formula & space group & system & functional & remark & formation energy [eV] \\
\hline
Sb2Se3 & - & neutral Se-on-Sb antisite (6-fold site) in a sheet, 30-atom cell, Sb-rich & PET-MAD-S 1.6 (machine-learned potential) & - & 2.05 \\
Ga3P2As & I-4m2 & point defect V_Ga^{0} (next to 2 As and 2 P), 30-atom cell, μ_i = μ_i(pure element) & r2SCAN & doubtful: it includes the strain energy of another functional's geometry & 4.19 \\
CaC2 & I4/mmm & point defect V_Ca^{0}, Ca-rich limit, 48-atom supercell & PET-OMat-S+D3(BJ) (machine-learned potential) & - & 6.27 \\
SnMgSTe & R3m & point defect S_Te^{0}, 28-atom cell, μ_i = μ_i(pure element) & rev-vdW-DF2 & - & -0.72 \\
fcc Ni & - & point defect Ni_i^{0}, 27-atom cell, μ_i = μ_i(pure element) & EAM (force field) & - & 6.46 \\
GaAl5As6 & P3m1 & neutral Ga-on-As antisite (site 1 of 6), 48-atom cell, from the pure elements & PBEsol & doubtful: it includes the strain energy of another functional's geometry & 2.58 \\
SiGe & P3m1 & neutral Ge vacancy, 36-atom cell, Si-rich & r2SCAN & doubtful: it includes the strain energy of another functional's geometry & 3.38 \\
SiS2-type BeBr2 & - & point defect V_Br^{0}, Be-rich limit, 30-atom supercell & SevenNet-0+D3(BJ) (machine-learned potential) & - & 0.68 \\